Computed values

r2SCAN gives CrZr23N12 [No. 25] a crystallographic density Dx of 6.71 g cm⁻³, an E_compound − E_competing phases of 52 meV/atom, a cohesive energy of 6.65 eV atom⁻¹ and a DOS at EF of 0.43 per eV per atom. When Ni2Si (Pnma) is measured, the density is 7.4 g/cm³ (300 K). r2SCAN predicts that dinickel silicide [No. 189] has a crystallographic density Dx of 7.52 g cm⁻³, an E_compound − E_competing phases of -41 meV/atom, a cohesive energy of 5.17 eV atom⁻¹ and a DOS at EF of 0.30 per eV per atom. In experiments on Bi2WO6 (Pca21), the density is 9.5 g/cm³. r2SCAN+rVV10 predicts that russellite BWO has a crystallographic density Dx of 9.59 g cm⁻³, an E_compound − E_competing phases of -51 meV/atom and a cohesive energy of 5.30 eV atom⁻¹. r2SCAN gives SrSm2FeSe5 [No. 140] a crystallographic density Dx of 6.15 g cm⁻³ and an E_compound − E_competing phases of 98 meV/atom. r2SCAN predicts that Tc2FeSi [Pmn21] has a crystallographic density Dx of 8.91 g cm⁻³, an E_compound − E_competing phases of 167 meV/atom, a cohesive energy of 5.62 eV atom⁻¹ and a DOS at EF of 0.69 per eV per atom. r2SCAN gives Ni3RhSi4 [Pm] a crystallographic density Dx of 6.52 g cm⁻³, an E_compound − E_competing phases of 4 meV/atom, a cohesive energy of 5.32 eV atom⁻¹ and a DOS at EF of 0.24 per eV per atom. r2SCAN+rVV10 gives Sc5Co2In4 [No. 55] a crystallographic density Dx of 6.21 g cm⁻³, an E_compound − E_competing phases of 2 meV/atom, a cohesive energy of 4.28 eV atom⁻¹ and a DOS at EF of 0.48 per eV per atom. HSE06 predicts that Nd2ZnPtO6 [No. 14] has a crystallographic density Dx of 8.73 g cm⁻³ and an E_compound − E_competing phases of -4 meV/atom.